Calculated properties

monoclinic HfNb17C15 in Cm was studied in PBEsol, where its average DOS within approximately ±0.4 eV of the Fermi level equals 0.325 states/eV per atom.
Be substituting for Ge in Hf3Ge2 in P4/mbm (1 in 12) was studied in r²SCAN, where its average DOS within approximately ±0.4 eV of the Fermi level equals 0.634 states/eV per atom.
Within r²SCAN, a substitutional Zn impurity at the Pt site (site 2 of 2) in hexagonal VWPt6 in P-6m2 (1 in 18) is found to have an average DOS within approximately ±0.4 eV of the Fermi level of 0.716 states/eV per atom, a near-EF spin polarization of 26.33 %, a cell spin magnetic moment of 4.538 Bohr magnetons and a highest spin magnetic moment among all atomic sites of 1.746 Bohr magnetons.
A neutral Sn vacancy in tetragonal Ru2InSn in P4/mmm (32-atom cell) was studied in r²SCAN+D3(BJ)-ATM, where its average DOS within approximately ±0.4 eV of the Fermi level equals 0.872 states/eV per atom.
Within r²SCAN+SOC, a neutral Zn-on-Ag antisite in Sc4AgCu2Zn in R-3m (32-atom cell) is found to have an average DOS within approximately ±0.4 eV of the Fermi level of 0.744 states/eV per atom.
rhombohedral W2Co3Cu3 in R32 was studied in LAK, where its average DOS within approximately ±0.4 eV of the Fermi level equals 0.600 states/eV per atom.
A neutral Ru-on-Ti antisite defect (site 3 of 3) in tetragonal Ti3Ta2NbRu6 in P4mm (24-atom cell) was studied in WC, where its average DOS within approximately ±0.4 eV of the Fermi level equals 0.895 states/eV per atom.
Within LDA, rhombohedral Y8GaSb3Te4 in R-3m is found to have an average DOS within approximately ±0.4 eV of the Fermi level of 0.321 states/eV per atom.
trigonal Al3N2As in P3m1 was studied in r²SCAN, where its average DOS within approximately ±0.4 eV of the Fermi level equals 0.087 states/eV per atom.
orthorhombic LaPt4Zn in Cmmm was studied in PBEsol, where its average DOS within approximately ±0.4 eV of the Fermi level equals 0.427 states/eV per atom.
A neutral Y vacancy in Y3NiIn3Si2 in P31m (27-atom cell) was studied in r²SCAN, where its average DOS within approximately ±0.4 eV of the Fermi level equals 0.414 states/eV per atom.
A substitutional Bi impurity at the Sb site in tetragonal BaLaSb in I4/mmm (1 in 10) was studied in PBEsol, where its average DOS within approximately ±0.4 eV of the Fermi level equals 1.133 states/eV per atom.
Ca substituting for Sn in RuSn2 in I4/mcm (1 in 16) was studied in HSE12s, where its average DOS within approximately ±0.4 eV of the Fermi level equals 0.469 states/eV per atom.
orthorhombic Co2NiCuAl4 in Amm2 was studied in PBEsol, where its average DOS within approximately ±0.4 eV of the Fermi level equals 0.500 states/eV per atom.
A neutral O vacancy (5-fold site) in tetragonal Ca6VO8 in I4/mmm (30-atom cell) was studied in PBEsol (remark: doubtful: the average over energy may be far from the value at the Fermi level itself, and can even change the other way), where its average DOS within approximately ±0.4 eV of the Fermi level equals 0.257 states/eV per atom.
triclinic Mg11AuZn2Ga2 in P1 (close pair) was studied in r²SCAN, where its average DOS within approximately ±0.4 eV of the Fermi level equals 0.345 states/eV per atom.